Calculated properties

| compound | case | functional | density of electronic states g(E) within roughly 0.2 eV on either side of the Fermi level [states/eV per atom] |
|---|---|---|---|
| magnesium yttrium arsenide Mg2YAs2 | (11-20)-oriented film, around 11 Å in thickness, indices relative to the ordered structure's axes, outermost Mg exchanged for Al | DFT-LDA | 0.241 |